{"formula": "BN", "sg": "P-62c", "case": "(0001) facet", "xc": "r²SCAN+rVV10", "ionization energy [eV]": 6.08}
{"formula": "Ti16N17", "sg": "P-3m1", "xc": "r²SCAN+rVV10", "shear modulus [GPa]": 177, "Young's modulus [GPa]": 441}
{"formula": "Ca2Ta4C5", "sg": "P-3m1", "case": "(0001) facet", "xc": "r²SCAN", "surface energy [J/m2]": 0.68}
{"formula": "Ag7CuAl7BTe16", "sg": "P2", "case": "(100) facet", "xc": "r²SCAN", "surface energy [J/m2]": 0.21}
{"formula": "B8O", "sg": "R3m", "xc": "r²SCAN", "volume [Å³/atom]": 7.4}
{"formula": "Ca4La6IrPd39Al10", "sg": "Pmmm", "case": "(001) facet", "xc": "r²SCAN", "surface energy [J/m2]": 1.24}
{"formula": "CsAl2Hf2F15", "sg": "C2", "xc": "r²SCAN", "net moment [μB/atom]": 0.00}
{"formula": "Ba5Hg3O", "sg": "P4/mmm", "xc": "r²SCAN+rVV10", "net moment [μB/atom]": 0.00}